Tl₃AsSe₃ (thallium arsenic selenide) (R3m, rhombohedral), at 1 GPa
functional: r2SCAN meta-GGA
cell parameter a: 9.914 Å
lattice constant c: 7.107 Å
crystallographic density Dx: 7.617 g/cm³
mean nearest-neighbor separation: 2.720 Å
shortest Tl–neighbor distance in the first coordination shell: 3.152 Å
maximum distance from Tl to its first-shell neighbors: 3.958 Å
experiment: Tl3AsSe3 (R3m) at ambient pressure: a = 9.8, c = 7.08 Å, density = 7.83 g/cm³

NiTaSi (F4̄3m, cubic), on the lattice of VNiSi
functional: r2SCAN meta-GGA
DOS within ~0.2 eV of EF: 0.620 states/eV per atom
avg. Fermi velocity vF: 4.394 10⁵ m/s
maximum local spin moment: 0.000 Bohr magnetons